Computed values

Sb adatom on Cu(110) by r²SCAN+rVV10 → energy change on exchange with a surface atom 0.500 eV
sapphire (Al2O3), point defect Au_Al, charge 0, spin 1, about C3 symmetry, nucleus: Al with 6 O at 1.86 to 2.00 Å, 2.74 Å from the atom with the most spin by DD-PBE0 on HSE06 geometries (remark: the isotropic part lacks core polarization) → isotropic ²⁷Al hyperfine coupling a -4.46 MHz, axial ²⁷Al hyperfine coupling b (A∥ = a + 2b) 0.50 MHz
MgO (Fm-3m), Na on Mg's site next to Ti on Mg's site, charge -1, spin 1, about C2v symmetry, nucleus: O with 6 Mg at 2.10 to 2.11 Å, 4.69 Å from the atom with the most spin, mean of 4 alike by r²SCAN on HSE06 geometries → quadrupole coupling eQVzz/h of ¹⁷O 0.05 MHz, net spin on the atom (in its Voronoi cell) 0.001 electrons
the aqueous cleavage of the Sn-O bond of Sn(OH)3-OSn(OH)3 (a cluster model of SnO2) by HF2⁻, 4 further explicit waters, etchant at 1 mol/L, an alternative to the lowest path found, a path on which the metal first binds the new group by ωB97M-V/SMD//B3LYP-D4 (remark: this method missed its lab check; the metal has fewer neighbors than in many solids, so may react far more easily than its film; the metal may hold too few waters; ωB97M-V's barriers on metals are below measured ones; forms with a further bridge, which can be much lower, were left out) → Gibbs energy barrier at 25 °C (largest rise from the reactants or any minimum reached first) 56.5 kJ/mol
non-crystalline In–Ga–Zn oxide with [In]:[Ga]:[Zn] = 3:2:1, O atom (bonded to 1 In and 2 Ga; 2.92 Å from the defect) at an O vacancy holding two H (charge 0; as two H on metals; the missing O was bonded to 1 In and 2 Ga; nearest metals Ga at 2.1 Å, In at 2.1 Å, Ga at 2.4 Å, Ga at 3.2 Å and In at 3.7 Å) by r2SCAN (remark: such values missed their lab check; a learned potential made the glass) → quadrupole coupling C_Q of ¹⁷O 5.24 MHz, field-gradient asymmetry η 0.52
α-cristobalite SiO2(101) with a surface fluorine density of 4.9 nm⁻², etch step (*O)SiF3 + CF3(g) → *O• + SiF3(CF3)(g) (CF3• breaking the last Si-O back bond, from the Si side; once the site has reacted with 2 HF), 1.63 nm² supercell by r²SCAN+rVV10 → highest occupied level of the slab (before the step, relative to vacuum) -9.17 eV, lowest unoccupied level of the slab (before the step, relative to vacuum) -2.26 eV, change in the cell's outward dipole (at the transition state, from the surface before the step) -0.41 e Å
uncoated rutile-phase TiO2(110), ordered monolayer of the phosphonic acid C11H26NO3P (R-PO(OH)2 → RPO3H* + H*, R = 11-aminoundecyl, H* on a surface anion) by rev-vdW-DF2 (remark: this kind of calculation missed its lab check; sensitive to the slab's thickness; at one density or more, not every molecule is bonded to the surface; at one density or more, protons moved, so the layer isn't quite the equation's product) → packing density with the lowest energy per molecule (out of 2.61, 3.49 and 5.23) 2.61 molecules/nm²
rhombohedral LaAlO3 (R-3c), Si_Al–V_O pair, charge +1, atom: Al with 5 O at 1.84 to 1.88 Å, 2.0 Å from the defect by HSE06 ΔSCF on r²SCAN geometries (remark: such values missed their lab check, which had only other elements) → core-level Al 2p binding-energy shift (relative to the perfect crystal) -0.11 eV
NbAl3 (I4/mmm), vacancy-mediated migration of tantalum, at an Al lattice site with a paired Al vacancy, rich limits bounded by the pure elements or by spontaneously forming vacancies, no competing compounds included by PBEsol on r²SCAN geometries (remark: the same calculation in r2SCAN missed its lab check; an upper bound; diffusion in real samples may be far faster) → activation energy of diffusion with equilibrium vacancies (Nb-rich) 2.56 eV, activation energy of diffusion with equilibrium vacancies (Al-rich) 3.13 eV
ferroelectric orthorhombic HfO2, Al_Hf–F_O pair, charge -1, spin 1/2, on the O site with 3 Hf at a mean 2.10 Å, about C1 symmetry, nucleus: F with 1 Al at 1.94 Å and 2 Hf at 2.40 to 2.47 Å, part of the defect, 2.47 Å from the atom with the most spin by HSE06 (remark: this charge is never the stable one; the electron may be partly the host's own; in a test radical the isotropic part was over 25% off the all-electron value) → isotropic ¹⁹F hyperfine coupling a 248 MHz, axial ¹⁹F hyperfine coupling b (A∥ = a + 2b) 27.6 MHz
clean SrO-terminated tetragonal SrTiO3(001) surface after substitution of 5.0 O nm⁻² by 2 F each, removal of one surface atom as SrF2(g), surface unit cell of 1.21 nm² by RPBE//r²SCAN+rVV10 (remark: not checked against measurements; a rebuilt layer, which a real surface needn't reach; an upper bound) → removal energy (at the easiest site found, with any ligands taken from the surface) 3.48 eV
the reaction HCN* → CH* + N* on Al-terminated NiAl(100) by rev-vdW-DF2 → C-N distance in the transition state (breaking bond) 2.27 Å, magnitude of the transition state's imaginary frequency (rigid slab) 321 cm-1, net Bader charge on the adsorbate in the transition state -3.18 e, zero-point correction to the forward barrier -0.07 eV
amorphous indium-gallium oxide (1:2 In:Ga), Ga atom (bonded to 5 O; 3.15 Å from the defect) at interstitial H (charge -1; as H on metal; nearest metals Ga at 1.7 Å, In at 1.9 Å, Ga at 3.1 Å, Ga at 3.2 Å and In at 3.2 Å) by LAK on r²SCAN geometries (remark: such values missed their lab check; a learned potential made the glass; usually not the lowest form at this charge; includes a lasting rearrangement of the glass; the sign means little, as η is near 1) → quadrupole coupling C_Q of ⁷¹Ga 8.0 MHz
β-SiC, point defect Ir_Si, spin-polarized, total moment 0 μB at charge state +1 and 1 μB at charge state 0 by HISS + one-dimensional multiphonon theory with HSE06 coupling (remark: the carrier changes its orbital on the way; from an extrapolated curve; near or past the s-wave limit, so it only shows fast capture; such values missed their lab check badly, and real capture can be far faster) → direct multiphonon capture cross-section at 300 K (electron capture at charge +1) 1.1e-13 cm²
HfB2 (P6/mmm), point defect Nb_Hf, rich limits from the elemental reference phases or the onset of spontaneous vacancy formation, neglecting secondary compound phases by RPBE on r²SCAN geometries (remark: not checked against measurements; may not be converged with the cell's size) → solution energy (Hf-rich, Nb from bulk Nb) 0.76 eV, solution energy (B-rich, Nb from bulk Nb) -2.17 eV
elementary step Ir(hfac)(CO)2* → Ir(CF3C(O)CC(CF3)O)(CO)2* + H* on NH-precovered Ir(111) (5.6 NH/nm²), 1.61 nm² cell, hfac: hexafluoroacetylacetonate by r²SCAN+rVV10//rev-vdW-DF2 (remark: the same calculation in rev-vdW-DF2 missed its lab check on clean surfaces' barriers; the layer rearranges into a lower form than its reference; the layer has a lower arrangement that the search missed; the barrier may be too high, as the path starts above the reactants' lowest state; counts from the reactant's rearranged layer; the top may be too high, as its layer is in a higher form than the reactant's; the search may have missed a lower arrangement of the layer) → activation barrier from the adsorbed reactant 1.76 eV